Calculated properties

| formula | space group | case | functional | remark | result |
|---|---|---|---|---|---|
| Pb4SeTe3 | R-3m | -3% strain applied along the [11-20] axis | PBE | - | elastic strain energy 4.671 meV atom⁻¹; uniaxial tensile stress (negative in compression) -1.450 GPa |
| LuAP (LuAlO3) | Imma | strained +4.5% in shear between [100] and [010] | PET-OMat-S (machine-learned potential) | - | elastic strain energy 6.569 meV atom⁻¹; shear stress 4.618 GPa |
| In4TeSeS2 | P3m1 | biaxial ε_∥ = +0.5%, (0001) plane | PET-MAD-S 1.6+D3(BJ) (machine-learned potential) | - | elastic strain energy 0.357 meV atom⁻¹; avg. in-plane stress (+ = tension) 0.393 GPa |
| YScTa2O8 | P2 | biaxial ε_∥ = +1.5%, (001) plane | SevenNet-0 (machine-learned potential) | - | elastic strain energy 4.122 meV atom⁻¹; avg. in-plane stress (+ = tension) 3.433 GPa |
| TiSn3S5Se3 | P3m1 | -1.2% strain applied along the [1-100] axis | PET-OMAD-S+D3(BJ) (machine-learned potential) | - | elastic strain energy 1.025 meV atom⁻¹; uniaxial tensile stress (negative in compression) -1.329 GPa |
| PtHgIn | P3m1 | biaxial ε_∥ = -2.4%, (0001) plane | CHGNet 0.3.0 (machine-learned potential) | - | elastic strain energy 3.165 meV atom⁻¹; avg. in-plane stress (+ = tension) -0.942 GPa |
| WMoS4 | R3m | +0.75% strain applied along the [1-100] axis | GFN1-xTB (tight binding) | doubtful: it relaxed to a cell whose proportions differ from the given one's by over 8% | elastic strain energy 0.476 meV atom⁻¹; uniaxial tensile stress (negative in compression) 1.208 GPa |
| ZrMoP | P-62m | biaxial ε_∥ = +1.6%, (0001) plane | CHGNet 0.3.0 (machine-learned potential) | - | elastic strain energy 4.667 meV atom⁻¹; avg. in-plane stress (+ = tension) 2.781 GPa |
| Cd3SeTe2 | Imm2 | strained +3.6% in shear between [010] and [100] | bond-order (force field) | - | elastic strain energy 1.776 meV atom⁻¹; shear stress 0.496 GPa |
| GaAlN2 | P3m1 | +2% [0001] uniaxial strain, lateral dimensions fixed | PBEsol | - | elastic strain energy 4.974 meV atom⁻¹; uniaxial tensile stress (negative in compression) 7.424 GPa |
| CdZnSi2O6 | R3 | biaxial ε_∥ = +3%, (0001) plane | PET-OMat-S (machine-learned potential) | - | elastic strain energy 25.25 meV atom⁻¹; avg. in-plane stress (+ = tension) 12.00 GPa |
| W2Mo | Fmmm | +3% uniaxial strain along [100] | PET-OMat-S (machine-learned potential) | - | elastic strain energy 16.13 meV atom⁻¹; uniaxial tensile stress (negative in compression) 10.54 GPa |
| Cu3TaSe2S2 | Cmm2 | +1% biaxial strain in the (001) plane | PBEsol | - | elastic strain energy 1.129 meV atom⁻¹; avg. in-plane stress (+ = tension) 1.015 GPa |
| SnSe | - | sheet, +2% biaxial strain in its plane | PBEsol | - | elastic strain energy 6.835 meV atom⁻¹; mean in-plane 2D stress (positive = tensile) 1.132 N/m |
| Ti4VCN4 | R3m | +1.5% (0001) biaxial strain, out-of-plane dimension fixed | GFN1-xTB (tight binding) | - | elastic strain energy 8.117 meV atom⁻¹; avg. in-plane stress (+ = tension) 8.042 GPa |
| Li2TaNbO6 | R3 | strained +2.25% in shear between [11-20] and [0001] | PET-MAD-S 1.6 (machine-learned potential) | - | elastic strain energy 1.080 meV atom⁻¹; shear stress 1.531 GPa |